* SrCaPt2Ga in Imm2, -1.5% biaxial strain parallel to (010), zero out-of-plane strain: DFT-r2SCAN near-Fermi-level density of states (DOS, window half-width ≈ 0.2 eV) 0.355 states/eV per atom, strain energy 6.098 meV per atom, ⟨σ_∥⟩ (tension positive) -2.944 GPa
* Sc4Ru in I4/m: DFT-PBEsol near-Fermi-level density of states (DOS, window half-width ≈ 0.2 eV) 1.106 states/eV per atom, polycrystalline shear modulus in the Voigt-Reuss-Hill approximation 32.35 GPa, Young's modulus E in the Hill approximation 84.14 GPa, elastic modulus C11 96.11 GPa, elastic modulus C12 48.62 GPa, elastic modulus C13 49.27 GPa